Crystal	Symmetry	System	Functional	Remark	Result	measured
IrRhAl4	I4/mmm	-	PBE	-	lattice constant a 6.057 Å; lattice constant c 5.627 Å	-
(001)-oriented Ag surface	-	12.2 Å film	vdW-DF	-	density of states within about 0.2 eV of the Fermi level 0.263 states/eV per atom	-
(112̄0)-oriented In₂AlP₃ surface	P3m1	6.2 Å film	PBEsol+D3	-	computed smallest direct gap 0.730 eV	-
NbWS₂Te₂	P3m1	I_Te defect (next to 3 W), 1 in 8	PBE+D3(BJ)	doubtful: the average over energy may be far from the value at the Fermi level itself, and can even change the other way	density of states within about 0.4 eV of the Fermi level 0.469 states/eV per atom	-
(010)-oriented Cd₃S₂Se surface	Imm2	12.6 Å film	r²SCAN	-	computed smallest direct gap 1.680 eV	-
BiSbSTe2	Cm	(010) surface, 4.2 Å film	PBEsol	-	electron affinity 3.68 eV	-
LiFe₆Ge₄	R3̄m	-	PBEsol	-	lattice constant a 4.960 Å; lattice constant c 19.14 Å; density 7.725 g/cm³; mean distance to the nearest neighbour 2.426 Å; mean distance from Ge to its 6 nearest neighbours 2.462 Å	a = 5.045, c = 19.66 Å (rhombohedral, hexagonal axes); LiFe6Ge4 (monoclinic, C2/m): density = 7.1 g/cm³ (directly measured, not X-ray density)
HfTaAlC	P-3m1	neutral C vacancy (next to 6 Ta), 32-atom cell	PBE	-	density of states within about 0.4 eV of the Fermi level 0.452 states/eV per atom	-
(112̄0)-oriented InGa₃As₂Sb₂ surface	P3m1	6.4 Å film	r²SCAN	-	ionization potential 5.17 eV	-
MgAl₂	Cmcm	Cd_Al defect (next to 6 Al and 6 Mg), 1 in 24	PET-OMat-S (machine-learned potential)	-	substitution energy 0.06 eV	-
HfTiO4	I-4m2	(100) surface, 3.9 Å film	HSEsol	-	ionization potential 8.34 eV	-
rutile SnO2	P42/mnm	(001) surface, 4.8 Å film	r²SCAN	-	ionization potential 6.48 eV	SnO2 (P42/mnm): ionisation energy = 8.6 eV
W₂SSe₃	Pmc2₁	two-dimensional (2D) nanosheet, 2 layers	r2SCAN+D3(BJ)	doubtful	ionization potential 5.48 eV	-
ZrSiC₂	P6₃mc	-	SevenNet-l3i5 (machine-learned potential)	-	shear modulus (Hill average) 44.68 GPa; Young's modulus (Hill average) 121.4 GPa; elastic constant C11 245.8 GPa; elastic constant C12 107.3 GPa; elastic constant C13 88.91 GPa; elastic constant C33 231.6 GPa	-
(010)-oriented MnP-type PdSi surface	Pnma	6.9 Å film	PBE	doubtful: it includes the strain energy of another functional's geometry	surface energy 1.38 J/m²	-
(112̄0)-oriented PdNi surface	R3̄m	4.0 Å film	PET-OMat-S (machine-learned potential)	-	surface energy 1.73 J/m²	-